Relaxed structures from a DFT study of Si on C's site near the interface of Al2O3 on 4H-SiC(0001)

They can include metastable forms and reference structures, such as a clean host or a free molecule. Learned potentials proposed many of the starting structures, and made any amorphous part.

A periodic cell (Al50C74H4O81Si76, charge -2), relaxed in r2SCAN:
285
Lattice="11.0974 0 0 -0.4268 11.0892 0 0.2194 0.2714 24.2736" pbc="T T T"
C 8.179 0.82 0.148
C 10.322 3.117 0.247
C 7.326 3.751 0.248
C 4.311 4.421 0.186
C 6.53 6.671 0.178
C 5.593 9.692 0.19
C 0.003 0.17 0.294
C 0.319 8.25 0.253
C 8.624 8.955 0.273
C 2.569 10.61 0.329
C 5.183 1.541 0.352
C 2.22 2.408 0.373
C 1.257 5.251 0.413
C 9.461 6.006 0.452
Si 4.82 6.156 0.712
Si 6.5 0.3 0.81
Si 8.617 2.534 0.805
Si 6.862 8.432 0.774
Si 0.835 9.955 0.825
Si 0.461 1.891 0.889
Si 5.622 3.277 0.861
Si 7.743 5.468 0.886
Si 1.557 7.045 0.874
Si 3.907 9.35 0.905
Si 8.98 10.716 0.894
Si 3.483 1.159 1.016
Si 2.643 4.11 0.996
Si 9.845 7.739 1.014
Si 10.687 4.757 1.071
C 6.461 0.328 2.746
C 8.598 2.546 2.748
C 4.731 6.255 2.69
C 6.886 8.464 2.715
C 0.49 1.845 2.795
C 5.601 3.298 2.774
C 7.722 5.501 2.791
C 1.723 7.008 2.79
C 3.878 9.25 2.793
C 0.891 9.975 2.754
C 9.003 10.693 2.79
C 3.466 1.109 2.859
C 2.614 4.063 2.854
C 10.707 4.775 2.906
C 9.851 7.739 2.87
Si 5.165 7.98 3.344
Si 1.747 0.595 3.419
Si 9.866 1.332 3.405
Si 6.889 2.055 3.378
Si 8.985 4.264 3.44
Si 6.009 5.029 3.386
Si 3.036 5.802 3.399
Si 8.136 7.232 3.415
Si 2.168 8.735 3.392
Si 10.288 9.473 3.422
Si 7.299 10.186 3.388
Si 4.335 10.949 3.423
Si 3.907 2.833 3.451
Si 0.907 3.549 3.468
Si 0.041 6.513 3.472
C 1.752 0.585 5.316
C 9.866 1.329 5.311
C 6.877 2.058 5.292
C 3.896 2.813 5.336
C 0.907 3.541 5.35
C 8.997 4.274 5.332
C 6.012 5.027 5.295
C 3.037 5.777 5.308
C 8.144 7.237 5.313
C 5.166 7.977 5.271
C 2.176 8.723 5.303
C 10.293 9.467 5.317
C 7.3 10.187 5.295
C 4.32 10.941 5.315
C 0.045 6.501 5.352
Si 6.454 0.333 5.923
Si 3.463 1.079 5.933
Si 0.476 1.812 5.946
Si 8.575 2.55 5.937
Si 5.608 3.301 5.928
Si 2.615 4.048 5.945
Si 7.719 5.514 5.934
Si 4.742 6.261 5.924
Si 1.756 6.998 5.944
Si 9.855 7.738 5.936
Si 6.865 8.467 5.924
Si 3.889 9.209 5.919
Si 0.902 9.948 5.937
Si 9.006 10.69 5.926
Si 10.712 4.771 5.954
C 6.446 0.326 7.809
C 3.463 1.072 7.818
C 0.48 1.803 7.832
C 8.572 2.546 7.828
C 5.611 3.299 7.819
C 2.615 4.034 7.834
C 10.714 4.763 7.838
C 7.731 5.514 7.819
C 4.744 6.253 7.819
C 1.756 6.98 7.835
C 9.859 7.734 7.816
C 6.867 8.464 7.814
C 3.888 9.204 7.821
C 0.907 9.933 7.824
C 9.006 10.686 7.816
Si 8.142 0.815 8.449
Si 5.176 1.568 8.432
Si 10.284 3.028 8.449
Si 8.573 8.958 8.45
Si 2.192 2.304 8.456
Si 7.311 3.804 8.468
Si 4.327 4.526 8.451
Si 1.326 5.252 8.471
Si 9.436 6.013 8.457
Si 6.453 6.738 8.462
Si 3.463 7.479 8.461
Si 0.469 8.207 8.46
Si 5.596 9.692 8.463
Si 2.608 10.439 8.459
Si 10.723 11.158 8.45
C 8.125 0.803 10.342
C 5.176 1.574 10.303
C 10.274 3.006 10.328
C 4.328 4.512 10.348
C 9.451 6.021 10.33
C 6.458 6.729 10.345
C 8.57 8.957 10.328
C 10.73 11.136 10.338
C 2.201 2.3 10.365
C 7.321 3.817 10.384
C 1.324 5.226 10.378
C 3.454 7.469 10.358
C 0.475 8.188 10.352
C 5.592 9.684 10.366
C 2.609 10.442 10.364
Si 0.478 1.783 10.917
Si 8.558 2.523 10.911
Si 5.62 3.286 10.937
Si 8.998 10.671 10.924
Si 6.411 0.322 10.983
Si 3.49 1.08 10.963
Si 2.624 4.023 10.958
Si 10.682 4.745 10.962
Si 7.774 5.565 11.043
Si 4.759 6.246 10.959
Si 1.746 6.947 10.972
Si 9.852 7.741 10.977
Si 6.87 8.446 11.01
Si 3.888 9.191 10.963
Si 0.911 9.897 10.98
H 0.515 1.738 12.39
H 4.729 6.218 12.448
O 10.551 4.66 12.543
O 6.203 0.396 12.619
O 3.638 1.153 12.639
O 8.447 2.444 12.567
O 5.607 3.19 12.605
O 2.779 4.009 12.635
O 1.805 6.895 12.623
O 9.735 7.897 12.629
O 6.9 8.311 12.607
O 3.819 9.283 12.604
O 0.907 9.687 12.62
O 9.065 10.729 12.558
O 7.956 5.736 12.666
Al 4.269 10.833 13.49
Al 4.021 2.869 13.571
Al 8.072 7.411 13.584
Al 6.902 2.315 13.747
Al 9.368 4.051 13.697
Al 1.977 8.431 13.717
Al 10.133 9.39 13.743
Al 9.579 1.008 13.784
Al 2.561 5.357 13.975
O 10.345 2.576 14.154
O 10.476 11.07 14.441
O 7.973 1.001 14.607
O 5.138 1.908 14.643
O 7.738 3.733 14.577
O 8.658 8.868 14.646
O 2.725 10.079 14.603
O 3.941 4.326 14.736
O 2.852 7.011 14.721
O 0.455 8.708 14.785
O 2.04 1.616 14.87
O 1.26 4.488 14.949
Al 1.104 10.987 14.884
Al 0.721 2.74 15.092
O 9.757 5.181 15.071
O 5.159 10.48 15.126
O 7.607 6.763 15.243
Al 7.916 5.082 15.75
Al 6.713 11.142 15.785
Al 0.141 5.449 15.973
Al 3.867 9.545 16.051
Al 4.761 1.293 16.261
Al 8.108 8.318 16.277
Al 4.46 4.293 16.425
Al 2.922 7.104 16.499
O 1.006 6.828 16.609
O 4.625 7.96 16.595
Al 0.37 8.539 16.633
O 0.627 10.594 16.618
O 10.993 2.299 16.654
O 6.245 4.279 16.732
O 6.42 1.327 16.895
O 2.359 8.811 16.856
O 7.386 9.982 16.889
O 4.047 2.68 17.146
O 9.699 8.413 17.145
O 3.51 11.029 17.06
O 3.262 5.419 17.211
O 8.829 4.984 17.341
Al 0.281 0.853 17.569
O 0.337 4.616 17.572
Al 6.905 2.877 17.7
O 7.211 7.398 17.731
Al 10.047 3.496 17.776
Al 1.945 10.341 17.888
O 8.58 2.502 18.061
Al 5.419 7.696 18.235
O 1.882 0.979 18.391
Al 1.881 5.028 18.357
Al 8.53 6.386 18.408
O 9.711 11.145 18.524
Al 3.279 2.033 18.613
O 0.622 8.908 18.579
Al 7.099 10.264 18.665
O 5.52 9.497 18.832
O 3.733 7.582 19.035
Al 9.919 8.97 19.014
O 2.362 3.462 19.19
O 10.652 2.595 19.282
Al 9.224 1.353 19.422
O 6.229 3.355 19.35
O 9.755 7.165 19.404
O 2.658 9.874 19.44
O 4.606 1.13 19.526
Al 2.055 8.088 19.451
O 7.38 0.769 19.556
O 1.584 6.253 19.57
O 5.585 6.296 19.567
O 8.17 9.272 19.582
Al 4.27 10.417 19.651
O 8.217 5.343 19.827
Al 6.555 4.965 20.035
Al 1.008 2.846 20.214
Al 6.032 1.957 20.452
Al 4.222 6.918 20.672
O 10.179 9.508 20.917
Al 9.425 6.272 20.951
O 9.705 0.942 21.142
O 1.61 1.389 21.096
O 0.727 4.234 21.227
O 2.56 7.812 21.218
Al 1.573 6 21.42
Al 8.455 9.158 21.373
O 4.36 10.138 21.4
O 3.475 5.435 21.494
O 4.539 2.569 21.62
Al -0.14 11.135 21.574
O 11.006 6.919 21.733
O 8.171 7.371 21.672
O 7.337 2.29 21.795
O 5.486 7.816 21.798
O 6.476 5.026 21.854
O 1.11 9.831 22.04
O 7.19 10.32 21.96
Al 3.09 1.527 22.134
O 9.299 4.711 22.089
Al 2.806 9.407 22.165
Al 8.397 0.866 22.388
Al 6.733 6.757 22.484
Al -0.088 8.564 22.54
Al 5.648 9.558 22.485
Al 7.735 3.913 22.564
Al 4.038 4.125 22.572
Al 10.915 4.252 22.757
O 9.298 9.171 23.124
O 2.941 11.143 23.126
O 11.081 0.659 23.177
O 2.665 2.898 23.175
O 1.244 5.349 23.247
H 5.372 1.816 23.533
H 9.734 6.327 23.639
Si 3.58 7.842 23.984

A periodic cell (Al50C74H4O81Si76, charge -2), relaxed in r2SCAN:
285
Lattice="11.0974 0 0 -0.4268 11.0892 0 0.2194 0.2714 24.2736" pbc="T T T"
C 8.17 0.785 0.136
C 7.306 3.714 0.239
C 4.298 4.319 0.188
C 6.515 6.621 0.223
C 0.38 8.186 0.235
C 5.628 9.651 0.167
C 2.542 10.531 0.178
C 0.028 0.077 0.304
C 5.181 1.471 0.329
C 10.286 3.033 0.255
C 8.659 8.894 0.264
C 2.182 2.338 0.385
C 1.225 5.148 0.394
C 9.459 5.945 0.449
Si 4.761 6.078 0.73
Si 6.489 0.228 0.809
Si 8.585 2.487 0.807
Si 1.672 6.94 0.776
Si 6.867 8.389 0.757
Si 3.899 9.224 0.767
Si 0.867 9.88 0.833
Si 3.471 1.065 0.935
Si 0.441 1.818 0.898
Si 5.607 3.209 0.852
Si 7.729 5.427 0.9
Si 8.978 10.661 0.857
Si 2.632 4.041 1
Si 9.883 7.678 0.997
Si 10.67 4.688 1.072
C 6.468 0.279 2.742
C 4.753 6.19 2.716
C 1.752 6.949 2.742
C 6.903 8.418 2.708
C 3.881 9.188 2.727
C 0.912 9.911 2.749
C 3.462 1.038 2.802
C 0.483 1.786 2.795
C 8.591 2.498 2.751
C 5.604 3.239 2.769
C 7.731 5.447 2.801
C 9.015 10.648 2.765
C 2.616 4.008 2.853
C 10.708 4.717 2.904
C 9.87 7.686 2.855
Si 5.173 7.929 3.314
Si 1.755 0.536 3.401
Si 9.862 1.282 3.399
Si 6.886 2.002 3.378
Si 3.909 2.766 3.423
Si 8.988 4.214 3.443
Si 6.017 4.974 3.39
Si 3.053 5.751 3.385
Si 0.067 6.464 3.442
Si 8.147 7.184 3.404
Si 2.192 8.671 3.361
Si 10.3 9.422 3.402
Si 7.307 10.136 3.373
Si 4.334 10.88 3.379
Si 0.91 3.495 3.461
C 1.761 0.537 5.305
C 9.869 1.283 5.308
C 6.883 2.01 5.295
C 3.901 2.758 5.319
C 0.913 3.492 5.344
C 9.006 4.226 5.337
C 6.024 4.974 5.303
C 3.045 5.727 5.303
C 0.06 6.455 5.336
C 8.155 7.192 5.309
C 5.174 7.935 5.26
C 2.189 8.671 5.287
C 10.301 9.423 5.304
C 7.31 10.142 5.288
C 4.324 10.891 5.293
Si 6.456 0.284 5.912
Si 3.472 1.029 5.919
Si 0.483 1.765 5.935
Si 8.58 2.503 5.936
Si 5.613 3.252 5.923
Si 2.624 3.999 5.931
Si 10.722 4.727 5.944
Si 7.727 5.469 5.93
Si 4.752 6.217 5.913
Si 1.769 6.952 5.931
Si 9.867 7.693 5.922
Si 6.872 8.423 5.915
Si 3.898 9.163 5.905
Si 0.915 9.899 5.92
Si 9.013 10.645 5.918
C 6.449 0.282 7.812
C 3.47 1.033 7.814
C 0.486 1.765 7.827
C 8.578 2.506 7.832
C 5.615 3.257 7.82
C 2.623 3.994 7.827
C 10.724 4.726 7.836
C 7.74 5.477 7.821
C 4.754 6.216 7.821
C 1.767 6.943 7.831
C 9.87 7.697 7.811
C 6.874 8.425 7.819
C 3.894 9.165 7.82
C 0.916 9.894 7.818
C 9.012 10.647 7.814
Si 8.145 0.776 8.449
Si 5.182 1.528 8.433
Si 2.199 2.267 8.447
Si 10.29 2.992 8.446
Si 4.334 4.489 8.444
Si 8.582 8.921 8.446
Si 10.73 11.121 8.438
Si 7.317 3.767 8.463
Si 1.338 5.217 8.46
Si 9.446 5.978 8.45
Si 6.464 6.7 8.464
Si 3.472 7.444 8.459
Si 0.482 8.168 8.452
Si 5.599 9.65 8.469
Si 2.617 10.402 8.454
C 5.182 1.542 10.312
C 10.277 2.979 10.334
C 4.334 4.482 10.347
C 9.464 5.995 10.326
C 8.58 8.931 10.333
C 10.734 11.109 10.328
C 8.123 0.771 10.354
C 2.204 2.274 10.362
C 7.327 3.79 10.383
C 1.336 5.201 10.373
C 6.473 6.696 10.36
C 3.463 7.44 10.369
C 0.492 8.157 10.355
C 5.589 9.644 10.39
C 2.616 10.416 10.369
Si 0.483 1.754 10.913
Si 8.558 2.496 10.912
Si 5.627 3.26 10.934
Si 9.006 10.65 10.925
Si 6.406 0.285 11.001
Si 3.491 1.06 10.969
Si 2.629 3.996 10.954
Si 10.698 4.722 10.953
Si 7.795 5.533 11.047
Si 4.769 6.213 10.959
Si 1.76 6.914 10.978
Si 9.868 7.716 10.973
Si 6.883 8.414 11.018
Si 3.879 9.163 10.986
Si 0.913 9.876 10.963
H 0.521 1.702 12.388
O 10.59 4.675 12.538
H 4.733 6.185 12.452
O 6.178 0.336 12.634
O 3.625 1.157 12.647
O 8.427 2.445 12.573
O 5.614 3.191 12.61
O 2.774 4.012 12.636
O 1.851 6.872 12.647
O 9.772 7.891 12.63
O 6.935 8.278 12.619
O 3.736 9.267 12.649
O 0.896 9.683 12.612
O 9.098 10.737 12.564
O 8.023 5.689 12.682
Al 4.246 10.862 13.533
Al 4.016 2.912 13.568
Al 8.139 7.423 13.588
Al 9.347 4.132 13.667
Al 2.055 8.509 13.693
Al 10.197 9.442 13.707
Al 9.577 1.05 13.778
Al 6.911 2.367 13.769
Al 2.559 5.444 13.934
O 10.329 2.635 14.126
O 10.484 11.125 14.459
O 7.965 1.036 14.617
O 5.111 1.918 14.634
O 7.733 3.781 14.605
O 8.75 8.884 14.639
O 3.953 4.427 14.71
O 2.748 10.169 14.674
O 2.874 7.108 14.753
O 0.525 8.817 14.806
O 2.025 1.67 14.909
O 1.269 4.568 14.95
Al 1.097 11.036 14.949
Al 0.706 2.81 15.06
O 9.759 5.243 15.058
O 5.154 10.494 15.203
O 7.623 6.826 15.256
Al 7.919 5.142 15.765
Al 6.699 11.218 15.825
Al 0.14 5.521 15.967
Al 3.851 9.615 16.158
Al 4.727 1.366 16.271
Al 8.178 8.402 16.258
Al 4.438 4.418 16.408
Al 2.858 7.179 16.523
O 10.94 2.38 16.613
O 0.976 6.92 16.635
Al 0.405 8.66 16.639
O 0.621 10.653 16.698
O 6.216 4.376 16.775
O 4.553 7.978 16.808
O 6.385 1.419 16.894
O 7.437 10.044 16.884
O 3.969 2.799 17.037
O 2.348 8.895 16.975
O 9.749 8.511 17.192
O 3.535 11.093 17.185
O 8.872 5.103 17.338
O 3.229 5.534 17.262
Al 0.232 0.96 17.579
O 0.327 4.701 17.583
Al 10.01 3.581 17.723
O 7.292 7.488 17.73
Al 6.818 2.953 17.774
O 8.518 2.634 18.046
Al 1.916 10.431 18.071
Al 5.596 7.782 18.261
O 1.832 1.144 18.369
Al 1.845 5.146 18.393
Al 8.632 6.511 18.405
Al 3.233 2.206 18.523
O 9.685 11.205 18.564
O 0.658 9.084 18.73
Al 7.164 10.276 18.679
O 5.529 9.552 18.763
Al 9.918 9.125 19.049
O 10.61 2.61 19.178
O 2.312 3.578 19.177
O 4.658 1.458 19.294
Al 9.121 1.457 19.381
O 6.207 3.496 19.428
O 9.854 7.255 19.443
Al 4.43 10.773 19.441
O 7.41 0.78 19.461
O 5.34 6.46 19.513
O 8.187 9.263 19.633
O 1.548 6.302 19.704
O 2.725 10.408 19.677
O 8.125 5.549 19.795
Al 1.594 8.093 19.925
Al 6.452 5.164 19.997
Al 0.956 2.845 20.096
O 3.352 8.129 20.218
Al 5.812 2.096 20.56
O 10.195 9.739 20.945
O 1.439 1.402 21.028
Al 9.429 6.283 20.964
Al 4.308 6.992 21.141
O 9.569 1.211 21.189
O 0.601 4.129 21.207
O 4.738 10.79 21.189
O 3.341 5.337 21.446
Al 2.986 9.77 21.437
Al 11.087 0.305 21.506
Al 1.496 5.709 21.506
O 1.39 8.96 21.509
Al 8.486 9.18 21.457
O 4.354 2.601 21.603
O 5.827 7.979 21.648
O 11.03 6.829 21.741
O 7.156 2.341 21.82
O 6.439 5.156 21.815
O 8.31 7.386 21.769
O 9.224 4.67 22.036
O 7.267 10.372 21.981
Al 2.893 1.569 22.111
Al 8.217 0.939 22.394
Al 5.6 9.69 22.404
Al 7.625 3.967 22.549
Al 6.815 6.848 22.547
Al 3.925 4.111 22.617
Al 0.026 8.488 22.576
O 3.905 9.004 22.685
Al 10.788 4.13 22.762
O 2.669 11.12 22.912
O 9.388 9.163 23.126
O 0.315 0.426 23.151
O 2.532 2.903 23.185
O 1.144 5.187 23.247
H 5.382 1.746 23.508
H 9.726 6.262 23.635
Si 3.649 7.628 23.745

A periodic cell (Al50C74H4O81Si76, charge -1, net moment 1 μB), relaxed in r2SCAN:
285
Lattice="11.0974 0 0 -0.4268 11.0892 0 0.2194 0.2714 24.2736" pbc="T T T"
C 8.181 0.775 0.122
C 10.32 3.054 0.214
C 7.329 3.708 0.235
C 4.312 4.339 0.164
C 6.558 6.614 0.196
C 0.365 8.237 0.181
C 5.615 9.637 0.179
C 0.043 0.074 0.283
C 5.186 1.473 0.33
C 8.636 8.9 0.251
C 2.548 10.534 0.32
C 2.212 2.339 0.362
C 1.262 5.184 0.416
C 9.483 5.954 0.432
Si 4.851 6.068 0.704
Si 6.504 0.243 0.811
Si 8.615 2.488 0.792
Si 5.628 3.212 0.85
Si 6.88 8.376 0.779
Si 3.912 9.266 0.813
Si 0.458 1.826 0.863
Si 7.766 5.415 0.893
Si 1.566 6.986 0.86
Si 0.85 9.895 0.897
Si 8.99 10.66 0.851
Si 3.487 1.095 0.993
Si 2.649 4.04 0.993
Si 9.874 7.696 0.968
Si 10.691 4.694 1.064
C 6.471 0.28 2.732
C 8.603 2.498 2.732
C 4.737 6.2 2.668
C 6.898 8.417 2.704
C 3.88 9.191 2.738
C 3.47 1.051 2.834
C 0.49 1.785 2.769
C 5.608 3.244 2.758
C 2.621 4.005 2.843
C 7.736 5.45 2.786
C 1.735 6.959 2.766
C 9.872 7.693 2.833
C 0.903 9.913 2.783
C 9.018 10.649 2.755
C 10.712 4.72 2.893
Si 5.172 7.932 3.32
Si 1.753 0.546 3.417
Si 9.87 1.283 3.393
Si 6.896 2.007 3.372
Si 3.915 2.777 3.44
Si 8.993 4.213 3.438
Si 6.02 4.977 3.377
Si 3.044 5.747 3.385
Si 8.153 7.186 3.399
Si 2.186 8.681 3.392
Si 10.291 9.424 3.418
Si 7.312 10.141 3.373
Si 4.34 10.892 3.398
Si 0.911 3.494 3.456
Si 0.049 6.463 3.457
C 5.171 7.936 5.249
C 1.757 0.545 5.308
C 9.87 1.288 5.298
C 6.883 2.018 5.282
C 3.902 2.768 5.322
C 0.911 3.497 5.335
C 9.004 4.231 5.324
C 6.018 4.986 5.282
C 3.042 5.734 5.292
C 0.052 6.461 5.335
C 8.155 7.197 5.296
C 2.186 8.678 5.294
C 10.295 9.425 5.307
C 7.308 10.148 5.278
C 4.324 10.895 5.293
Si 6.457 0.292 5.912
Si 3.469 1.037 5.925
Si 0.479 1.772 5.94
Si 8.58 2.509 5.932
Si 5.613 3.261 5.921
Si 2.62 4.005 5.934
Si 10.718 4.731 5.947
Si 7.726 5.475 5.924
Si 4.748 6.222 5.913
Si 1.763 6.956 5.937
Si 9.862 7.699 5.93
Si 6.872 8.428 5.91
Si 3.897 9.167 5.912
Si 0.908 9.906 5.929
Si 9.01 10.651 5.92
C 6.447 0.292 7.799
C 3.466 1.041 7.809
C 0.482 1.773 7.825
C 8.575 2.515 7.822
C 5.614 3.268 7.81
C 2.618 4.002 7.823
C 10.719 4.732 7.831
C 7.735 5.484 7.809
C 4.748 6.222 7.809
C 1.76 6.948 7.825
C 9.864 7.703 7.808
C 6.87 8.431 7.803
C 3.89 9.171 7.812
C 0.91 9.901 7.816
C 9.007 10.655 7.806
Si 8.141 0.785 8.443
Si 5.179 1.538 8.428
Si 10.285 3 8.446
Si 4.329 4.495 8.443
Si 8.576 8.929 8.442
Si 10.724 11.129 8.441
Si 2.195 2.275 8.451
Si 7.314 3.775 8.462
Si 1.331 5.223 8.464
Si 9.439 5.985 8.451
Si 6.458 6.707 8.457
Si 3.466 7.448 8.455
Si 0.474 8.175 8.455
Si 5.597 9.659 8.457
Si 2.613 10.41 8.453
C 8.118 0.782 10.336
C 5.177 1.554 10.299
C 10.271 2.989 10.328
C 4.327 4.49 10.34
C 9.455 6.004 10.324
C 6.464 6.704 10.345
C 8.57 8.938 10.321
C 10.726 11.117 10.326
C 2.199 2.283 10.363
C 7.322 3.799 10.379
C 1.328 5.208 10.37
C 3.454 7.444 10.355
C 0.48 8.165 10.351
C 5.585 9.655 10.362
C 2.611 10.425 10.357
Si 0.475 1.763 10.912
Si 8.552 2.503 10.907
Si 5.62 3.269 10.932
Si 8.993 10.656 10.917
Si 6.403 0.294 10.982
Si 3.49 1.067 10.966
Si 2.624 4.007 10.96
Si 10.689 4.732 10.954
Si 7.785 5.545 11.046
Si 4.762 6.222 10.953
Si 1.75 6.924 10.976
Si 9.853 7.727 10.977
Si 6.87 8.424 11.003
Si 3.879 9.167 10.963
Si 0.908 9.884 10.961
H 0.503 1.718 12.387
H 4.731 6.196 12.444
O 10.581 4.686 12.538
O 6.175 0.343 12.608
O 3.632 1.159 12.642
O 8.428 2.435 12.565
O 5.602 3.204 12.603
O 2.772 4.029 12.642
O 1.827 6.881 12.639
O 9.735 7.911 12.629
O 6.901 8.29 12.602
O 3.766 9.257 12.611
O 0.895 9.693 12.602
O 9.054 10.741 12.551
O 8 5.715 12.677
Al 4.25 10.825 13.484
Al 4.002 2.916 13.582
Al 8.093 7.441 13.588
Al 9.554 1.077 13.747
Al 9.361 4.153 13.69
Al 1.99 8.498 13.698
Al 10.133 9.446 13.724
Al 6.903 2.387 13.767
Al 2.545 5.446 13.956
O 10.32 2.65 14.142
O 10.474 11.146 14.399
O 7.954 1.051 14.604
O 5.139 1.97 14.645
O 7.739 3.797 14.589
O 8.667 8.91 14.642
O 2.71 10.159 14.59
O 3.925 4.414 14.75
O 2.861 7.107 14.741
O 0.45 8.778 14.783
O 2.023 1.723 14.858
Al 1.093 11.089 14.858
O 1.253 4.589 14.975
Al 0.696 2.846 15.07
O 9.759 5.265 15.077
O 5.163 10.465 15.12
O 7.582 6.829 15.258
Al 7.905 5.151 15.757
Al 6.685 11.194 15.777
Al 0.133 5.533 16.013
Al 3.839 9.63 16.068
Al 4.744 1.42 16.263
Al 8.087 8.388 16.27
Al 4.437 4.433 16.445
Al 2.851 7.205 16.51
O 0.983 6.929 16.638
Al 0.36 8.643 16.62
O 0.575 10.719 16.598
O 10.96 2.457 16.652
O 6.236 4.385 16.744
O 4.529 8.039 16.799
O 2.308 8.932 16.849
O 6.404 1.396 16.89
O 7.4 10.061 16.893
O 3.468 11.155 16.992
O 9.68 8.479 17.149
O 4.06 2.808 17.158
O 8.847 5.102 17.334
O 3.248 5.567 17.292
Al 0.233 0.988 17.543
Al 6.857 2.956 17.691
O 0.339 4.763 17.672
Al 10.025 3.634 17.788
O 7.192 7.495 17.78
Al 1.92 10.509 17.823
O 8.539 2.643 18.062
O 1.843 1.157 18.335
Al 8.523 6.48 18.41
Al 5.412 7.806 18.371
Al 1.88 5.209 18.472
O 10.105 0.214 18.551
Al 3.286 2.138 18.605
O 0.576 9.04 18.579
Al 7.15 10.349 18.671
O 5.574 9.592 18.863
Al 9.909 9.003 18.966
O 2.37 3.575 19.205
O 10.596 2.713 19.294
Al 9.162 1.509 19.406
O 6.181 3.41 19.356
O 9.772 7.223 19.422
O 2.606 10.129 19.368
O 4.613 1.161 19.471
O 5.475 6.336 19.548
O 7.393 0.851 19.561
O 3.702 7.973 19.623
O 8.233 9.359 19.611
Al 1.916 8.425 19.687
Al 4.255 10.416 19.665
O 8.177 5.423 19.805
O 1.684 6.461 19.756
Al 6.515 5.028 20.008
Al 1 2.913 20.142
Al 5.971 1.983 20.425
Al 9.435 6.277 20.944
Al 4.266 6.854 20.874
O 1.494 1.404 21.037
O 10.234 9.668 21
O 9.611 1.136 21.208
O 0.712 4.251 21.215
O 3.522 5.223 21.402
O 1.455 9.087 21.388
Al 8.491 9.184 21.404
O 4.387 10.164 21.432
Al 11.155 0.272 21.468
Al 1.613 5.92 21.536
O 4.476 2.448 21.62
O 8.203 7.394 21.656
O 7.228 2.317 21.805
O 6.484 5.068 21.832
O 10.992 6.868 21.775
O 5.571 7.816 21.881
O 7.198 10.342 21.935
Al 2.977 1.46 22.095
O 9.269 4.69 22.055
O 3.003 7.399 22.227
Al 2.933 9.395 22.251
Al 8.249 0.909 22.38
Al -0.012 8.573 22.435
Al 7.699 3.923 22.549
Al 6.818 6.753 22.521
Al 5.695 9.55 22.49
Al 4.022 3.998 22.563
Al 10.875 4.232 22.736
O 0.374 0.268 23.131
O 9.303 9.136 23.111
O 2.696 11.033 23.072
O 2.623 2.822 23.163
O 1.252 5.253 23.26
H 5.372 1.747 23.51
H 9.751 6.275 23.618
Si 3.589 7.666 23.906
